DFT results

crystal	theory	remark	formation energy (against Ru(s), CH4(g), H2O(g) and H2(g)) [eV]
RuO(EtCp) adsorbed on Ru(10-11)	RPBE//rev-vdW-DF2	the same calculation in rev-vdW-DF2 missed its lab check	7.40